Simulation summary

Cu substituting for Zn in ilmenite-type ZnSnO3 (R-3) (12.5% Cu) was studied in DFT (PBE), where its lattice parameter a equals 5.377 Å, its cell parameter along the c axis equals 14.28 Å, its average distance from the impurity site to the 3 nearest atoms equals 2.080 Å and its change in average atomic volume equals -0.174 %.
Within DFT (PBE), a (111)-oriented surface of rhodium metal (Rh) (slab thickness = 10.9 Å) (remark: doubtful: the k-mesh, or the interpolation on it, may be too coarse) is found to have an electronic density of states near the Fermi level (within about 0.2 eV) of 1.617 states/eV per atom.
A (001)-oriented surface of aluminum (Al) (slab thickness = 16.1 Å) was studied in DFT (PBEsol), where its surface energy per unit area equals 1.16 J/m^2. Experiment gives Al (Fm-3m) a mean surface energy of 1.08 J/m² (solid at melting point).
The (111) surface of L12 TiCo3 (Pm-3m) (8.2 Å film) was studied in DFT (PBE) (remark: doubtful: it includes the strain energy of another functional's geometry), where its surface energy per unit area equals 2.68 J/m^2.